The (0001) surface of CsPt2Ag in R-3m was studied in DFT (r2SCAN), where its work function φ equals 1.2 eV.
ilmenite-type NaNbO3 was studied in r²SCAN+U, scaled to measurement, where its r2SCAN+U photon energy of the ²E_g → ⁴A_2g line of tetravalent manganese equals 1.84 eV.
La6Y3Ni6H in R-3 (ISPIN = 1) was studied in DFT (r2SCAN), where its volumetric mass density equals 6.51 g/cm3, its cohesive energy per atom equals 4.42 eV atom⁻¹ and its total density of states (TDOS) at EF equals 0.79 per eV per atom.
Zr3Nb2Ga3B (21-30) in P6_3/mcm was studied in DFT (r2SCAN), where its work function φ equals 4.5 eV.
Zn2ScO2N in R3m was studied in HSE06+D3, where its calculated band gap equals 2.8 eV.
Al2O3: α-Al2O3 with 1 C and 1 N added, and 1 Al and 2 O removed, structure 784e84 was studied in PBEsol, where its total energy change from the initial state equals -0.65 eV.
Within r²SCAN+rVV10, RbPtGe2Sb in I4mm is found to have a cell volume per atom of 23 Å³/atom.
Within r²SCAN (Freysoldt), HfO2 with an O vacancy on a threefold site next to Sc (Δμ(O) = −3 eV) is found to have an adiabatic detrapping energy of the first captured electron of 1.49 eV, a first-electron relaxation energy of 1.06 eV and an E_bind of 0.863 eV.
Within DFT (r2SCAN), ZnIrF6 in R-3 (remark: the magnetic order is undecided) is found to have a maximum atomic magnetic moment μ_max of 0.52 Bohr magnetons, a spontaneous magnetization of 0.12 T and an E(lowest non-FM order) − E(FM) of 0.0 meV per magnetic atom.
Within DFT (PBE), Sr3Ir4Sn4 in I-43m is found to have a cell volume per atom of 25 Å³/atom.
Within r²SCAN+rVV10, CdTeO4 in P2_1/c is found to have a ΔEf of -1.2 eV atom⁻¹.
Within DFT (PBE), NiPtBe2 in Fm-3m is found to have a volumetric mass density of 10.99 g/cm3, a formation energy with respect to competing phases of -36 meV/atom, a cohesive energy per atom of 5.07 eV atom⁻¹ and a total density of states (TDOS) at EF of 0.40 per eV per atom.